Computed values

HSE06 gives a neutral native Cl interstitial in RbCuCl₃ in C2/c, No. 15 (40 atoms per supercell) (remark: doubtful) a calculated ε(lowest unoccupied) − ε(highest occupied) of 1.565 eV, a cell spin magnetic moment of 3 Bohr magnetons and a highest spin moment of any atom of 0.635 Bohr magnetons. WC gives a neutral In vacancy (site 6 of 7) in In7P2As2Sb3 in P1 (28-atom cell) a calculated ε(lowest unoccupied) − ε(highest occupied) of 0.000 eV. PBEsol gives a Ti substitutional on Zr in Zr₃Au₂Al in Fd3̄m, No. 227 (1-in-12 replacement) a calculated ε(lowest unoccupied) − ε(highest occupied) of 0.000 eV. HSE06 gives neutral antisite In on the As sublattice (site 1 of 4) in ordered In₀.₈₇₅Ga₀.₁₂₅As in Cmm2, No. 35 (32 atoms per supercell) a calculated ε(lowest unoccupied) − ε(highest occupied) of 0.000 eV. DD-RSH-CAM gives a neutral vacant Cl site in ZrSHCl in R3m, No. 160 (28 atoms per supercell) a calculated ε(lowest unoccupied) − ε(highest occupied) of 1.131 eV, a cell spin magnetic moment of 1 Bohr magnetons and a highest spin moment of any atom of 0.139 Bohr magnetons. r2SCAN gives a P substitutional on Te in TlSe-type In₀.₅Ga₀.₅Te (1-in-16 replacement) a calculated ε(lowest unoccupied) − ε(highest occupied) of 0.000 eV. evGW0@r²SCAN predicts that B substituting for N (site 2 of 2) in AgC4N3 in Ima2 (16.7% B) has a calculated ε(lowest unoccupied) − ε(highest occupied) of 3.155 eV. HSE06 predicts that CuB2SnO6 in P-1 has a calculated ε(lowest unoccupied) − ε(highest occupied) of 3.910 eV and a highest spin moment of any atom of 0.806 Bohr magnetons. DSH predicts that a Mg substitutional on Li (site 2 of 2) in hexagonal LiO in P6₃/mmc, No. 194 (1-in-16 replacement) has a calculated ε(lowest unoccupied) − ε(highest occupied) of 1.409 eV, a cell spin magnetic moment of 1 Bohr magnetons and a highest spin moment of any atom of 0.139 Bohr magnetons. DD-RSH-CAM predicts that a neutral vacant Ge site in ScGeNbO₆ in P4₂nm, No. 102 (36 atoms per supercell) has a calculated ε(lowest unoccupied) − ε(highest occupied) of 3.071 eV, a cell spin magnetic moment of 4 Bohr magnetons and a highest spin moment of any atom of 0.868 Bohr magnetons. PBEsol gives Se substituting for Sb (next to 3 Al and 1 Ga) in Ga5Al3Sb8 in Cmm2 (1 in 16) a calculated ε(lowest unoccupied) − ε(highest occupied) of 0.000 eV. HSE06 gives a Pb substitutional on Cu in Cu₂CrGaO₄ in C2/m, No. 12 (1-in-8 replacement) a calculated ε(lowest unoccupied) − ε(highest occupied) of 0.000 eV. HSE06 predicts that a C substitutional on As (8-fold site) in HfZrTiPd₂Ni₂As₄ in Pm, No. 6 (1-in-16 replacement) has a calculated ε(lowest unoccupied) − ε(highest occupied) of 0.000 eV. HSE06 predicts that a neutral Sn vacancy in Cd4SnGeO8 in F-43m (56-atom cell) has a calculated ε(lowest unoccupied) − ε(highest occupied) of 1.047 eV, a cell spin magnetic moment of 4 Bohr magnetons and a highest spin moment of any atom of 0.819 Bohr magnetons. PBEsol+SOC predicts that an As substitutional on Te in Mg₂SiTe₄ in I4̄2m, No. 121 (1-in-20 replacement) has a calculated ε(lowest unoccupied) − ε(highest occupied) of 0.411 eV. PBEsol gives a neutral vacant Ga site (site 1 of 4) in Ga₄AlAsSb₄ in Imm2, No. 44 (30 atoms per supercell) a calculated ε(lowest unoccupied) − ε(highest occupied) of 0.000 eV. HSE06 predicts that a neutral native Si interstitial in X2-Sc₂SiO₅ in C2/c, No. 15 (32 atoms per supercell) has a calculated ε(lowest unoccupied) − ε(highest occupied) of 2.299 eV. rVV10 gives the neutral H interstitial in Sn₂GeS₂Se₄ in P3m1, No. 156 (36 atoms per supercell) a calculated ε(lowest unoccupied) − ε(highest occupied) of 0.000 eV. PBEsol predicts that a Hg substitutional on In (site 1 of 4) in In₄Ga₂PAs₅ in P1, No. 1 (1-in-12 replacement) has a calculated ε(lowest unoccupied) − ε(highest occupied) of 0.000 eV. r²SCAN+D3(BJ) predicts that Te₃Se₄ in C2/m, No. 12 has a calculated ε(lowest unoccupied) − ε(highest occupied) of 0.070 eV. MS-PBEl gives Mg2GaHg5Te8 in I-42m (far pair) a calculated ε(lowest unoccupied) − ε(highest occupied) of 0.000 eV. HSE06 gives a neutral vacant Mg site (6-fold site) in MgZnSnO₄ in Cm, No. 8 (28 atoms per supercell) a calculated ε(lowest unoccupied) − ε(highest occupied) of 0.000 eV, a cell spin magnetic moment of 2 Bohr magnetons and a highest spin moment of any atom of 0.749 Bohr magnetons. LDA predicts that In5Al3As8 in Cm has a calculated ε(lowest unoccupied) − ε(highest occupied) of 0.165 eV. r²SCAN+rVV10 predicts that a Sb substitutional on Te (next to 4 Zn) in HgZn₂S₂Te in P3m1, No. 156 (1-in-8 replacement) has a calculated ε(lowest unoccupied) − ε(highest occupied) of 0.000 eV. PBEsol+D3(BJ) gives a Hg substitutional on Ag in AgIBr₂ in C2/m, No. 12 (1-in-8 replacement) (remark: doubtful: it relaxed to a cell whose proportions differ from the given one's by over 8%) a calculated ε(lowest unoccupied) − ε(highest occupied) of 0.000 eV. r²SCAN+D3(BJ) predicts that Ga substituting for Pt (site 1 of 2) in SnPt3Se8 in C2/m (1 in 6) has a calculated ε(lowest unoccupied) − ε(highest occupied) of 0.000 eV. PBEsol gives a neutral vacant Al site (site 1 of 3) in In₄GaAl₃P₈ in Pm, No. 6 (32 atoms per supercell) a calculated ε(lowest unoccupied) − ε(highest occupied) of 0.000 eV. LDA predicts that Mo3VTe8 in P-6m2 (remark: doubtful: the moment doesn't fit the electron count, so bands are partly filled on this k-mesh) has a calculated ε(lowest unoccupied) − ε(highest occupied) of 0.000 eV. HSE06 gives a F substitutional on O (site 1 of 4) in LaLuNb₂O₈ in P2, No. 3 (1-in-16 replacement) (remark: doubtful: the cells may differ in a second way, such as a distortion that only some of them made, so their differences needn't come from the stated change) a calculated ε(lowest unoccupied) − ε(highest occupied) of 1.369 eV. HSE06+D3(BJ) gives Fe substituting for Ga (site 1 of 6) in Ga6TeSe5 in P3m1 (1 in 18) a calculated ε(lowest unoccupied) − ε(highest occupied) of 0.533 eV, a cell spin magnetic moment of 5 Bohr magnetons and a highest spin moment of any atom of 3.743 Bohr magnetons. r2SCAN gives ordered InAs₀.₈₇₅Sb₀.₁₂₅ in I4̄2m, No. 121 a calculated ε(lowest unoccupied) − ε(highest occupied) of 0.016 eV. LDA predicts that BeB₂C₂ in Pmmn, No. 59 has a calculated ε(lowest unoccupied) − ε(highest occupied) of 0.142 eV and a calculated max. energy gap near E_F of 0.214 eV.